orthorhombic Zr2CoCuGe2 (Pmc21, no. 26) by r2SCAN+rVV10 -> shear elastic modulus 84 GPa, E-modulus 211 GPa
In4As3P (P-43m), (100) surface by the study of adsorption in HSE06 (starting from r2SCAN+rVV10's structures) -> adsorption energy E_ads of O at the HSE06 level 0.59 eV, adsorption energy E_ads of S at the HSE06 level -0.74 eV, E_ads(O) − E_ads(S) (HSE06) 1.33 eV
monoclinic Hg8Cd7SbO16 (C2/m, no. 12) by HSE06 -> average volume per atom 16.6 Å³ per atom
kagome-staircase manganese(II) orthovanadate, (110) face by r2SCAN+U -> H2O adsorption energy (ΔE_ads) at a cationic metal or metalloid center -1.20 eV, CO adsorption energy (ΔE_ads) at a cationic metal or metalloid center -0.50 eV, adsorption energy difference (CO minus H2O) at a metal or metalloid cation site 0.70 eV
monoclinic ZrSnO4 (P2/c, no. 13), (11-1) face by r2SCAN -> γ_surf 1.31 J/m2
tetragonal MgPd5Se (P4/mmm, no. 123) by r2SCAN -> net magnetic moment μ 0.00 μ_B/atom
Sr8Ca15ScSb16 (Cm) by HSE06 -> average volume per atom 36.3 Å³ per atom
C15 YbNi2 by r2SCAN -> shear elastic modulus 54 GPa, E-modulus 140 GPa
monoclinic K7Al2Sb5 (P21/m, no. 11) by HSE06 -> calculated smallest direct gap 1.37 eV
monoclinic CuCdAlS3 (Cm, no. 8) by an optimally tuned hybrid (PBE-based, with a spin-orbit correction) -> calculated direct–fundamental bandgap difference (optimally tuned hybrid functional) 0.00 eV
HgCd3Te4 (P-43m) by GLLB-SC -> calculated minimum direct gap minus fundamental gap from GLLB-SC 0.00 eV
triclinic BiZr2NbO8 (P-1, no. 2) by G₀W₀@r2SCAN (with r2SCAN's spin-orbit coupling added) -> calculated direct QP gap (G₀W₀+SOC) 4.41 eV, calculated G₀W₀+SOC gap difference Eg(direct) − Eg(fundamental) 0.17 eV
MnFe4 (Fmmm), (100) surface by r2SCAN -> work function Φ 3.74 eV
InTi4N3 (P63/mmc), (10-10) surface by r2SCAN (remark: on (10−10), with the saddle 0.09 eV below the gas) -> dissociative adsorption barrier of gas-phase H2 (r2SCAN) 0 eV
orthorhombic B4PF9 (Pnma, no. 62) by derived from HSE06, and from the study of self-trapping (r2SCAN+rVV10, with the carrier's self-interaction removed), with any spin-orbit correction -> calculated energy gap, corrected for any spin-orbit coupling, minus the depth of the self-trapped hole (STH) state measured from the VBM 4.94 eV
LuYO3 (P63cm) by r2SCAN -> calculated VBM–CBM gap 3.66 eV
orthorhombic Na2Pd3O4 (Immm, no. 71) by r2SCAN -> average volume per atom 12.2 Å³ per atom
orthorhombic Sr2F5 (Ibam, no. 72), (130) face by r2SCAN -> γ_surf 0.52 J/m2
SrRu2O6 (P-31m) by r2SCAN -> bulk elastic modulus 104 GPa
Sr3GaO (Pm-3m) by r2SCAN -> shear elastic modulus 29 GPa, E-modulus 72 GPa
Ba4Sn11NbO16 (Pm) by r2SCAN -> ΔEf -1.84 eV atom⁻¹
monoclinic In2TeSe2 (Cc, no. 9), (010) face by r2SCAN+rVV10 -> E_vac − E_VBM 5.09 eV
monoclinic Ga3SiCN3 (Pm, no. 6) by HSE06+D3 -> net magnetic moment μ 0.00 μ_B/atom
Tl3VSe2S2 (Fmm2), (100) surface by r2SCAN+rVV10 -> γ_surf 0.28 J/m2